Calculated properties

r2SCAN+rVV10 run on initially bare GaN(10-10), after replacing 1.0 N per nm² by 3 Cl each, 0.99 nm² surface cell finished: surface-modification-induced change in vacuum level relative to the electrostatic potential at the slab center = 1.19 eV
r2SCAN meta-GGA run on Pt (space group #225), Fe_Pt at the unstable stacking fault along the 1/6[11-2] slip path on (111) (remark: this method probably overstates the magnetism) finished: Bader charge on Fe at the site closest to the fault plane = 1.06 e, nearest-neighbor distance of Fe on the site nearest the fault plane = 2.72 angstrom, QTAIM charge of Fe at a site remote from the fault = 1.06 e, nearest-neighbor distance of Fe far from the fault = 2.732 angstrom, ΔV_rel at a site remote from the fault plane = -2.2 Å³
HSE06 on r2SCAN geometries run on amorphous oxide with a metal composition of In:Ga:Zn = 4:1:1, In atom (bonded to 6 O at 2.07 to 2.38 Å), quenched structure 3, no defects (remark: such values missed their lab check, which had only other elements; a learned potential made the glass) finished: ¹¹⁵In quadrupolar coupling constant C_Q = 214 MHz
r2SCAN on r2SCAN+rVV10 geometries run on amorphous Si3N4, one N2 molecule, at one cell's lowest site, centred 2.43 Å from the nearest atom of the undisturbed glass, closest contact N to Si 2.16 Å (remark: not checked against measurements; a learned potential made the glass; for the intact gas, which may also react with the glass) finished: solution energy E_sol (gas-phase reference, negative = bound) = 1.61 eV
PBEsol on HSE06 geometries run on HfZrO4 (hafnium zirconium oxide) (space group #7), La at the Hf position (LaHf), polar orthorhombic, layer-by-layer Hf/Zr ordering on (001), defect charge +2, total spin 3/2, defect point group ≈ C1 (remark: a lower, rearranged state exists; the defect's images may have set the spin's place) finished: summed spin population Σρ(Hf) = -0.04 electrons, summed spin population Σρ(La) = 0.05 electrons, summed spin population Σρ(O) = 3.02 electrons, summed spin population Σρ(Zr) = -0.03 electrons
optB88-vdW//rev-vdW-DF2 run on dissociation step *SiH(CH3)3 → *SiH(CH3)2 + *CH3 on the (0001) facet of Ru (remark: the same calculation in rev-vdW-DF2 missed its lab check; it probably has a faster way to split) finished: ETS − EIS, with the adsorbed reactant as initial state = 1.02 eV, ETS relative to the gas-phase reactant = 0.51 eV
CCSD(T)//PBE0-D3(BJ) run on gas-phase reaction TiCp(NMe2)3 + H2 → TiCpH(NMe2)2 + HNMe2 (remark: not checked against measurements) finished: ΔrH(298 K) = 75.2 kJ mol⁻¹
rev-vdW-DF2//r2SCAN+rVV10 run on Hf(NEtMe)4 adsorbed on amorphous SiO2 with 4.1 Si-CH3 per nm², molecular adsorption, coverage 0.69 nm⁻² (remark: not checked against measurements; one small patch, and a learned potential made the glass) finished: adsorption energy (negative if bound) = -0.83 eV